According to HSE06, Cd_Ge in diamond-cubic germanium (at the measured lattice, charge 0, spin 1, about C3v symmetry, nucleus: Ge with 4 Ge at 2.41 to 2.45 Å, 2.41 Å from the atom with the most spin, mean of 3 alike) (remark: probably depends on the cell's size; sensitive to the k-mesh; the isotropic part lacks core polarization) has an isotropic ⁷³Ge hyperfine constant of 1.43 MHz and a ⁷³Ge axial hyperfine parameter b (defined by A∥ = a + 2b) of -0.31 MHz.